La2Fe2S5 [Cmc21] by r2SCAN meta-GGA -> computed band gap 0.52 eV
AuSi [Cmcm] by r2SCAN meta-GGA -> hardening of the highest Raman-active phonon for 1% linear compression 4.97 1/cm
GeS [Cmcm] by r2SCAN+D4 -> heat of formation -0.28 eV atom⁻¹; vs measured: GeS (Pnma): formation enthalpy = -69 kJ/mol (298 K)
Y5Ni2Sb [I4/mcm] by DFT (PBEsol) -> heat of formation -0.56 eV atom⁻¹